Within HSE06 on r2SCAN geometries, an O atom (bonded to 2 Ga and 1 Zn; to 2 Ga and 2 Zn without the defect; 3.00 Å from the defect) at an O vacancy with one H 3.9 Å away (charge -1; as H on metal; the missing O was bonded to 1 Ga and 3 Zn; the metals nearest to the vacant site are Zn at 1.5 Å, Zn at 1.6 Å, Zn at 1.8 Å, Zn at 2.0 Å and Zn at 3.3 Å) in amorphous Ga-Zn mixed oxide with a molar Ga-to-Zn ratio of 1:2 (remark: such values missed their lab check; a learned potential made the glass; metals trap two of the electrons, and in HSE06 such forms are almost never as stable as charge +1) is found to have a quadrupole coupling C_Q of ¹⁷O of 4.90 MHz.
F on O's site next to Ti on Hf's site in HfO2 (space group Pca21) (charge 0, spin 1/2, on the O site with 3 Hf at a mean 2.10 Å, about C1 symmetry) was studied in r2SCAN on HSE06 geometries (remark: the electron may be partly the host's own), where its net spin on all the F atoms equals 0.02 electrons, its net spin on all the Hf atoms equals 0.02 electrons, its net spin on all the O atoms equals 0.06 electrons and its net spin on all the Ti atoms equals 0.90 electrons.
The reaction O-B(NMe2)2* + H2O → O-B(NMe2)(OH)* + HNMe2 (co-reactant's ligand exchange; following O-H* + B(NMe2)3 → O-B(NMe2)2* + HNMe2; the grafted B is bonded to one O of the surface) on (101) face of α-cristobalite (SiO2) bearing 4.9 single silanols (≡Si–OH) per square nanometre (1.63 nm² supercell) was studied in r2SCAN+rVV10, where its B-O distance at the transition state (a bond that the reaction forms) equals 2.26 Å, its H-O distance at the transition state (a bond that the reaction forms) equals 1.28 Å, its H-N distance at the transition state (a bond that the reaction forms) equals 1.06 Å, its O-H distance at the transition state (a bond that the reaction breaks, shorter of two) equals 1.14 Å, its O-H distance at the transition state (a bond that the reaction breaks, longer of two) equals 1.71 Å and its B-N distance at the transition state (a bond that the reaction breaks) equals 1.57 Å.
Within binary-encounter-Bethe (BEB) theory on G0W0 levels//ωB97X-D3(BJ), gaseous AlMe3(AsH3) (name: (arsine)trimethylaluminium) (remark: not checked against measurements) is found to have a total electron-impact ionization cross section at 70 eV of 19.0 Å², a total electron-impact ionization cross section at 100 eV of 17.8 Å², a total electron-impact ionization cross section at 200 eV of 13.4 Å², a total electron-impact ionization cross section at 500 eV of 7.56 Å² and a total electron-impact ionization cross section at 1000 eV of 4.50 Å².
The Zr-Zn pair (Zr_Al–Zn_Al) in AlN (charge +1, spin 1/2, about Cs symmetry, nucleus: N with 4 Al at 1.89 Å, 2.92 Å from the atom with the most spin, mean of 2 alike) was studied in hybrid DFT (HSE06), where its net p spin on the atom (in its PAW sphere) equals 0.034 electrons.
the reaction Ru(acac)2(CO)2(g) + 11 CH3CH2OH(g) → Ru(s) + 11 CH3CHO(g) + 6 C2H4(g) + 6 H2O(g) (acac: acetylacetonate) was studied in r2SCAN+rVV10//rev-vdW-DF2 (remark: this method missed its lab check, putting depositions too far uphill), where its electronic reaction energy equals 10.81 eV, its reaction free energy with each gas at 1 bar (200 °C) equals 0.86 eV, its reaction free energy with each gas at 1 bar (300 °C) equals -0.91 eV and its reaction free energy with each gas at 1 bar (400 °C) equals -2.66 eV.
the aqueous oxidation of the Si-P bond of SiH2(OH)-PH2 (a cluster model of phosphorus-doped silicon) by H2O2 with F⁻ (stepwise oxidation, alternative to the lowest path found, 3 added explicit waters, 1 M preassembled etchant) was studied in LC-ωPBE-D3(BJ)/SMD//B3LYP-D4 (remark: this method missed its lab check), where its Gibbs energy barrier at 25 °C (largest rise from the reactants or any minimum reached first) equals 115.5 kJ/mol.
SiH2(NEt2)2 adsorbed on Si(100)-(2×1), with one NH2 and one H on each dimer, and every NH2 on the same side of the row (coverage 0.42 per nm², intact) was studied in r2SCAN+rVV10, where its net Bader charge on the adsorbate equals -0.01 e and its vacuum level shift on adsorption equals -0.13 eV.
Within HISS, Pt at an interstitial site (Pt_i) in α-Al2O3 (space group R-3c) (N↑ − N↓ equivalent to 1 μB at q = -1 and 0 μB at q = -2, higher-lying local minimum at q = -2) (remark: one charge is never the lowest (negative U); such barriers missed their lab check, and real ones can be far lower) is found to have a classical capture barrier from the configuration-coordinate curves (electron capture at charge -1) of 0.31 eV and a Marcus capture barrier (electron capture at charge -1) of 0.17 eV.
the reaction Hf(CH3)2Cp2* → Hf(CH3)2(Cp)* + (Cp)* on Hf/N-terminated HfN(100) was studied in harmonic transition-state theory on RPBE//rev-vdW-DF2 (remark: the saddle is mainly another motion than the bond's breaking), where its log10 of the backward rate constant in s⁻¹ (300 °C, per site at unit coverages) equals -9.4 and its log10 of the reaction probability per collision from the gas (300 °C) equals -21.5.
Substitutional Au on the Si site (Au_Si) in β-N4Si3 (q = -3) was studied in DFT (r2SCAN) (remark: such values missed their lab check; the frozen core may make Si's shifts 10 to 20% too large), where its initial-state Si 2p binding-energy shift from the perfect crystal (one atom 3.4 Å from the defect's centre) equals -2.06 eV and its initial-state Si 2p binding-energy shift from the perfect crystal (one atom 3.5 Å from the defect's centre) equals -2.11 eV.
An In atom (bonded to 6 O at 2.11 to 2.27 Å) in amorphous In-Zn oxide (In:Zn = 5:1) (defect-free, quenched sample 7) was studied in DFT (r2SCAN) (remark: such values missed their lab check, which had only other elements; a learned potential made the glass), where its quadrupole coupling C_Q of ¹¹⁵In equals 122 MHz and its field-gradient asymmetry η equals 0.33.
a single Au adatom on bare InAs(110) was studied in HSE06//r2SCAN+rVV10 (remark: the same calculation in r2SCAN+rVV10 missed its lab check on barriers; the adatom is metastable, as it's lower once it enters or rearranges the surface; the saddle lies beneath the surface; the program warned about an electronic state), where its hopping diffusion barrier in the second easiest direction equals 1.056 eV.
Within DD-PBE0 on HSE06 geometries, the S-N pair (S_P–N_P) in GaP (charge 0, spin 1/2, about Cs symmetry, nucleus: Ga with 4 P at 2.36 to 2.37 Å, 7.33 Å from the atom with the most spin) (remark: this charge is never the stable one) is found to have a net spin on the atom (in its Voronoi cell) of 0.014 electrons.
Within LAK on r2SCAN geometries, a Zn atom (bonded to 4 O; 3.76 Å from the defect) at an O vacancy (charge 0; the missing O was bonded to 2 In, 1 Ga and 1 Zn; nearest metals Ga at 1.6 Å, In at 1.9 Å, Zn at 2.3 Å, In at 2.7 Å and Ga at 3.0 Å) in amorphous multicomponent oxide with In, Ga and Zn cations in a mole ratio of 1:1:2 (remark: such values missed their lab check; a learned potential made the glass; includes a lasting rearrangement of the glass) is found to have a quadrupole coupling C_Q of ⁶⁷Zn of -22.4 MHz.
H diffusion along the fcc-Rh (001) Σ5 twist grain boundary was studied in DFT (r2SCAN) (remark: this method missed its lab check), where its activation energy including any defect formation (along [310]) equals 0.25 eV, its activation energy including any defect formation (along [-130]) equals 0.26 eV, its activation energy in the easiest direction minus the bulk's equals -0.12 eV and its activation energy in the easiest direction minus the bulk's, plus the segregation energy equals -0.42 eV.
Within PBEsol on HSE06 geometries, Fe on Ga's site next to N on O's site in beta-Ga2O3 (space group C2/m) (charge +1, spin 5/2, on the Ga site with 6 O at a mean 2.00 Å and the O site with 3 Ga at a mean 1.87 Å, about Cs symmetry, nucleus: N with 1 O at 1.51 Å, 2 Ga at 1.96 Å and 1 Fe at 2.09 Å, part of the defect, 2.09 Å from the atom with the most spin) is found to have an isotropic ¹⁴N hyperfine coupling a of 10.0 MHz, an axial ¹⁴N hyperfine coupling b (A∥ = a + 2b) of 1.36 MHz, a quadrupole coupling eQVzz/h of ¹⁴N of 7.61 MHz and a net spin on the atom (in its Voronoi cell) of 0.127 electrons.
Within PBE0-D3(BJ) on r2SCAN+rVV10 geometries, one Ne atom in amorphous phase of Ta2O5 (at one cell's bottleneck, in a ring of 5 Ta and 5 O atoms, centred 1.49 Å from the nearest atom of the undisturbed glass, closest contact Ne to O 2.24 Å) (remark: not checked against measurements; a learned potential made the glass; bonds of the glass change; the barrier is only a lower bound for its path; the top is approximate, as no saddle converged) is found to have a barrier to permeation (highest point of the easiest path through the glass, relative to the free gas) of 1.86 eV and a barrier to diffusion (highest point of the easiest path through the glass, relative to the lowest site) of 1.99 eV.
Within optB88-vdW//rev-vdW-DF2, the elementary step SiH2I2* → SiHI2* + H* on the Si termination of CoSi2(111) at 6.3 nm⁻² I precoverage (surface cell area 1.12 nm²) (remark: not checked against measurements; the layer rearranges into a lower form than its reference; the layer has a lower arrangement that the search missed) is found to have a reaction energy (each species adsorbed separately) of 0.10 eV.
TaI5* + Si* → TaI4* + SiI* at the Si-terminated (10-12) facet of TaSi2 with 11.8 Si per nm² already preadsorbed (surface cell area 1.53 nm²) was studied in harmonic transition-state theory on rev-vdW-DF2 (remark: this method missed its lab check on clean surfaces' barriers; an adsorbed state may be short-lived; the surface itself rearranges; the barrier may be too high, as the path starts above the reactants' lowest state; may be too fast, as any rise to the separated fragments isn't counted), where its log10 of the forward rate constant in s⁻¹ (200 °C, per site at unit coverages) equals 3.4, its log10 of the forward rate constant in s⁻¹ (300 °C, per site at unit coverages) equals 5.0 and its log10 of the forward rate constant in s⁻¹ (400 °C, per site at unit coverages) equals 6.1.
vacancy-compensated Tm-doped ZrO2 in the antipolar Pbca structure, 6.25% Tm on cation sites, 1.56% V_O on O sites (fully relaxed Zr30Tm2O63 supercell, one special quasi-random structure) was studied in DFT (PBEsol) (remark: not checked against measurements), where its shortest edge of the pseudocubic cell equals 5.036 Å, its middle edge of the pseudocubic cell equals 5.097 Å and its longest edge of the pseudocubic cell equals 5.256 Å.
The vacancy-N pair (Vac_O–N_O) in rutile GeO2 (charge +4, C1 but nearly Cs symmetry, local vibrational mode: the 2nd highest of 2, mainly a stretch of Ge-N) was studied in DFT (r2SCAN), where its share of the mode's kinetic energy (on the defect's N) equals 0.84, its share of the mode's kinetic energy (on a Ge 1.79 Å from the defect's N) equals 0.06, its share of the mode's kinetic energy (on an O 1.31 Å from the defect's N) equals 0.03 and its angle of the motion from the c axis (for the defect's N) equals 22 degrees.
model 3 of an N-containing O vacancy near the interface of SiO2 on Si(001) (0.4 Å deep in a-SiO2, measured from interface 1) was studied in TASK (remark: one site in one model; shallow levels aren't counted; the defect moves or rebonds away from this site; its rebonding leaves an atom further out short of a bond), where its stable charge with the Fermi level at the VBM of Si equals 1 e and its stable charge with the Fermi level at the CBM of Si equals 0.00 e.
Within B3LYP-D4/C-PCM, INT2 on the aqueous-phase pathway for Si–N bond breaking by H3PO4 in the SiF3-N(SiH3)2 cluster model of silicon nitride (6 further explicit waters, etchant at 1 mol/L, associative path; at this point: adduct) is found to have a Si-N distance (bond to the leaving group) of 1.953 Å, a Si-O distance (new bond) of 1.657 Å and an angle between the new bond and the bond to the leaving group of 88 degrees.
the fourth transition state in the aqueous oxidation of the Si-H bond of SiH(NH2)2-H (a cluster model of hydrogen-rich nitride or polysilazane) by H2O2 (3 further explicit waters, etchant at 1 mol/L, multistep oxidation; at this point: 3 H transfers) was studied in ωB97M-V/SMD//B3LYP-D4, where its Si-H Wiberg bond order (bond to the leaving group) equals 0.78, its intrinsic atomic orbital charge on the central Si equals 1.28 e and its intrinsic atomic orbital charge on the leaving H equals -0.25 e.
a silicon vacancy close to the Si(001)/Al2O3 interface (interface 1: upper (001) face of Si next to Al2O3, distance into Si: 8.6 Å, site coordination: 4 Si) was studied in hybrid DFT (HSE06) (remark: one site in one model; the defect moves or rebonds away from this site; this method missed its lab check), where its transition level above valence band of Si (-1/-2) equals 1.05 eV, its transition level below conduction band of Si (-1/-2) equals 0.07 eV, its transition level above valence band of amorphous Al2O3 (-1/-2) equals 3.27 eV and its transition level below conduction band of amorphous Al2O3 (-1/-2) equals 2.17 eV.
hexagonal MoP (space group P-6m2) (WC-type phase, stretched in the [0001] direction under uniaxial stress conditions) was studied in DFT (r2SCAN), where its transverse strain (perpendicular to the load and to [2-1-10], at 1% tensile strain) equals -0.3 %, its transverse strain (perpendicular to the load and to [2-1-10], at 2.5% tensile strain) equals -0.7 %, its transverse strain (perpendicular to the load and to [2-1-10], at 5% tensile strain) equals -1.4 %, its transverse strain (perpendicular to the load and to [2-1-10], at 7.5% tensile strain) equals -2.1 %, its transverse strain (perpendicular to the load and to [2-1-10], at 10% tensile strain) equals -3.0 % and its transverse strain (perpendicular to the load and to [2-1-10], at 12.5% tensile strain) equals -4.0 %.
Within DFT (r2SCAN), a non-defective Si-O bond near the SiO2-on-GaN interface (polar faces) (1.3 Å into the amorphous SiO2 from interface 1, the Ga face, (0001), of GaN against SiO2, total charge 0, reaction: among the atoms of Si-O + HCl, a step that breaks O-H and forms O-H) (remark: one path at one site in one model; not checked against measurements) is found to have a reaction energy (final less initial state) of -0.20 eV.
A freestanding NW (wire axis ∥ [0001], D = 0.58 nm) of hexagonal Ti (space group P6_3/mmc) (7 atoms in one repeat length) was studied in PBEsol on rescaled r2SCAN geometries (remark: partly reconstructed from the ideal cut; a lower magnetic state may have been missed), where its density of states at the Fermi level equals 1.49 states/(eV atom).
Within LAK on r2SCAN geometries, a Ga atom (with a share of the trapped electrons; neighbours O at 1.89, 1.92 and 2.00 Å; nearest metal Zn at 2.60 Å; 1.37 Å from the defect) at an O vacancy holding one H (charge -1; as H on metal; the missing O was bonded to 2 Ga and 1 Zn; nearest metals Ga at 1.4 Å, Zn at 1.9 Å, Ga at 2.3 Å, Ga at 3.0 Å and Zn at 3.4 Å) in InGaZnO4 (amorphous) (remark: such values missed their lab check; a learned potential made the glass; it may ionize in a larger cell; metals trap two of the electrons, and in HSE06 such forms are almost never as stable as charge +1) is found to have a quadrupole coupling C_Q of ⁷¹Ga of -19.8 MHz and a field-gradient asymmetry η of 0.34.
Within RPBE on r2SCAN geometries, Pd on Ta's site in amorphous Ta50C25N25 (mean over sites) (remark: not checked against measurements; a learned potential made the glass; some hops end in hardly any well; some hops differ from the host atom's; only 2 sites gave a value; sites were chosen for an easy hop of the host's atom) is found to have an activation energy of the vacancy hop relative to Ta's own (barrier difference less binding) of -1.05 eV.
Within r2SCAN on r2SCAN+rVV10 geometries, reacted SiH3(NiPr2) (split into C6H14NSi (on Pt) and 3 × H (on Pt)) on bare Pt(111) (coverage 0.94 per nm²) (remark: other products may be lower) is found to have a work function with the adsorbate of 4.47 eV.